Simulation summary

ordered Mg0.4Zn0.6Se0.8Te0.2 (11-20) (R3m), slab thickness = 8.2 Å | HSEsol+SOC (remark: doubtful: it includes the strain energy of another functional's geometry) | specific surface energy: 0.36 J m-2
pyrochlore Ca2Sb2O7, Bi substitutional on Sb (BiSb), 1-in-8 replacement | HSE | calculated HOMO-LUMO gap: 0.882 eV
N2 O6 Pd1 (P21/c) | v2-sregTM (remark: doubtful) | hole eff. mass (directional harmonic avg.): 3.503 m_e
Zr2CoGe (P21/m), (001) surface, 6.9 Å film | GGA-PBEsol | near-Fermi-level density of states (DOS, window half-width ≈ 0.2 eV): 0.984 states/eV per atom